{"compound": "Na3AlAs2", "space_group": "Ibam", "method": "r²SCAN", "volume [Å3/atom]": 24.1}
{"compound": "Sc3As2", "space_group": "P4/mbm", "method": "r²SCAN", "E_f [eV/atom]": -1.28}
{"compound": "HfIrAu", "space_group": "F-43m", "method": "GGA-PBE", "density ρ [g/cm^3]": 15.05, "energy relative to competing phases [meV per atom]": 386, "cohesive energy (E_coh) [eV/atom]": 5.91, "density of states at the Fermi energy [per eV per atom]": 0.36}
{"compound": "ZnAuF5", "space_group": "P-1", "method": "Slack's formula on r²SCAN's elastic constants", "lattice thermal conductivity at 300 K from the Slack model [W/(m K)]": 1.6}
{"compound": "LiCuO2", "space_group": "Imm2", "method": "r²SCAN+rVV10", "E_f [eV/atom]": -1.24}
{"compound": "O3-NaCoO2", "space_group": "R-3m", "method": "r²SCAN+U", "bulk modulus [GPa]": 159}
{"compound": "Na2PtO2", "space_group": "Immm", "method": "HSE", "calculated E_gap [eV]": 3.05}
{"compound": "Fe2O(AsO4)", "space_group": "C2/c", "method": "r²SCAN+U", "volume [Å3/atom]": 12.0}
{"compound": "double perovskite La2NiPtO6", "method": "r²SCAN+U", "maximum spin polarization of the current over all directions [%]": 0.0, "maximum altermagnetic spin splitting [eV]": 0.00, "average altermagnetic spin splitting [eV]": 0.000, "energy by which the lowest altermagnetic ordering is favored over its best non-AM competitor [meV per magnetic atom]": -7.0}
{"compound": "Ti2Ge3O10", "space_group": "P-421m", "method": "r²SCAN", "magnetic moment [μ_B/atom]": 0.00}
{"compound": "BaTl2", "space_group": "Imma", "method": "r²SCAN", "density ρ [g/cm^3]": 8.80, "energy relative to competing phases [meV per atom]": 12, "cohesive energy (E_coh) [eV/atom]": 2.57, "density of states at the Fermi energy [per eV per atom]": 0.26}
{"compound": "PuCrH9", "space_group": "P-6m2", "method": "r²SCAN", "volume [Å3/atom]": 6.9}
{"compound": "NiCl2", "space_group": "R-3m", "measured": "formation enthalpy = -305.3 kJ/mol (298 K)", "method": "HSE", "E_f [eV/atom]": -1.27}
{"compound": "Ni2PdO6", "space_group": "P-31m", "method": "r²SCAN+rVV10", "E_f [eV/atom]": -0.76}
{"compound": "Mg2Mo3O11", "space_group": "P3", "method": "r²SCAN", "magnetic moment [μ_B/atom]": 0.00}
{"compound": "Mg2AlTaO6", "space_group": "R3", "method": "r²SCAN", "volume [Å3/atom]": 10.2}